Computed values

Task: estimate the BEEF-vdW result for a neutral Pd vacancy (next to 4 Au, 5 Pd and 3 Zr) in ZrPd6Au2 (C2/m) (36-atom cell, from the pure elements) (remark: doubtful: it includes the strain energy of another functional's geometry).
Answer: formation enthalpy 1.34 eV

Task: estimate the DFT (r2SCAN) result for Al4In2N3P3 (#1).
Answer: lattice parameter a 3.522 Å, b-axis lattice constant 6.074 Å and lattice parameter c 9.453 Å

Q: What does MACE-MPA-0 (machine-learned potential) give for a Bi-on-Cd substitution (Bi_Cd) in CdTlNaTe2 (#12) (1 in 6)?
A: The ΔE_sub is 0.79 eV.

Task: estimate the CAM-B3LYP result for Pb substituting for Ag in Sr2AgO2Br (R-3m) (1 in 4).
Answer: calculated E_LUMO − E_HOMO 3.337 eV, total spin moment per cell 1 μ_B and highest spin magnetic moment among all atomic sites 0.249 μ_B

Task: estimate the PET-OMat-S (machine-learned potential) result for the AlNiPdHf (11-20) surface (#187) (6.2 Å film).
Answer: E_surf 1.78 J m-2

Task: estimate the r2SCAN-L result for a Na-on-Si substitution (Na_Si) in β1-trinickel silicide (1 in 8) (remark: doubtful).
Answer: total spin moment per cell 3.009 μ_B

Task: estimate the hybrid DFT (HSE06) result for Ag3Ni5 (#65) (remark: doubtful: it includes the strain energy of another functional's geometry).
Answer: formation energy per atom 0.19 eV atom⁻¹

Task: estimate the DFT (r2SCAN) result for NbZrB2 (#38).
Answer: lattice parameter a 3.184 Å, b-axis lattice constant 3.409 Å and lattice parameter c 9.183 Å

Task: estimate the r2SCAN+rVV10 result for a neutral Mo monovacancy (V_Mo) (site 4 of 7) in Mo13Ta2 (#2) (30-atom cell).
Answer: D(E) averaged from about 0.4 eV below to about 0.4 eV above E_F 0.587 states/eV per atom

Task: estimate the hybrid DFT (HSE06) result for an In-on-Hg substitution (In_Hg) in Hg3AsS4Br (#186) (1 in 12) (remark: doubtful).
Answer: total spin moment per cell 0.500 μ_B and highest spin magnetic moment among all atomic sites 0.122 μ_B

Q: What does PET-MAD-S 1.6 (machine-learned potential) give for potassium lead tribromide (KPbBr3) (#63)?
A: The polycrystalline shear modulus in the Voigt-Reuss-Hill approximation is 7.77 GPa, the Young's modulus (Voigt–Reuss–Hill average) is 20.62 GPa, the Poisson's ratio (Hill) is 0.328, the polycrystalline P-wave velocity is 2.568 km/s, the transverse elastic wave velocity in the polycrystal is 1.301 km/s and the elastic-constant Debye temperature T_D is 132.5 K.

Task: estimate the hybrid DFT (HSE06) result for a neutral Al interstitial (Al_i) in AlNb4C2As (#187) (32-atom cell).
Answer: D(E) averaged from about 0.4 eV below to about 0.4 eV above E_F 0.312 states/eV per atom